Calculated properties

[r2SCAN] GaHf₃N₅ (gallium hafnium nitride) (C2/m, no. 12): mass per unit volume = 10.07 g/cm³, signed distance to the hull of all other phases (positive above) = 88 meV atom⁻¹, energy of cohesion = 6.61 eV per atom, electronic density of states at the Fermi level N(EF) = 0.08 per eV per atom
[r2SCAN] intermetallic Fe₂Be₁₇ (R3̄m, no. 166): shear elastic modulus = 125 GPa, Young's modulus (Y) = 284 GPa
[a test of r2SCAN+U's magnetic order (no splitting calculated)] RbMnO₂ (rubidium manganese oxide) (I4̄2d, no. 122): HSE06-calculated average altermagnetic (AM) splitting of opposite-spin bands = 0.000 eV
[r2SCAN] CdZn4Te5 (I-4): mass per unit volume = 5.64 g/cm³, signed distance to the hull of all other phases (positive above) = 4 meV atom⁻¹, energy of cohesion = 2.39 eV per atom
[r2SCAN] Rh₂Si₃Bi (Pm, no. 6): E_form = -0.49 eV per atom
[r2SCAN] YPt (Cmcm): volume = 22.1 Å³ per atom
[r2SCAN] NaTiVO₅ (sodium titanium vanadium oxide) (P2₁/c, no. 14), no spin: mass per unit volume = 3.23 g/cm³, energy of cohesion = 5.88 eV per atom
[r2SCAN+U] VOF (P21/c): E_form = -2.83 eV per atom
[r2SCAN] Al₂VO₄ (aluminum vanadium oxide) (P4₁22, no. 91): E_form = -2.99 eV per atom
[r2SCAN+rVV10] BiAuSc₂O₆ (bismuth gold scandium oxide) (Cmmm, no. 65): volume = 13.0 Å³ per atom
[r2SCAN+U] KCr₃O₈ (potassium chromium oxide) (C2/m, no. 12): net magnetization = 0.00 μ_B/atom
[r2SCAN+U] LiNiVO₄ (lithium nickel vanadate) (C2/c, no. 15): maximum magnetic moment on an individual atom = 1.68 μB, μ0M = 0.00 T, magnetic energy difference ΔE = E_other − EFM (lowest-energy other order) = -1.3 meV per magnetic atom
[r2SCAN] NbSe₄ (niobium selenide) (P4/mcc, no. 124), (110) surface plane: γ_surf = 0.03 J m⁻²
[r2SCAN] Ti5Si2O (Pnma): volume = 14.0 Å³ per atom
[a fit to the RPA's screening (on r2SCAN's bands)] AlPO₄ (aluminum phosphate) (Imma, no. 74): inverse screening length μ = 1.54 Å⁻¹
[r2SCAN] SrCa₂LaNiFeNb₂O₁₂ (Cc, no. 9): max. AM spin splitting = 0.28 eV, mean altermagnetic spin-splitting energy ⟨ΔE⟩ = 0.044 eV, energy gain of the most stable altermagnetic configuration over the lowest non-altermagnetic one = 9.7 meV per magnetic atom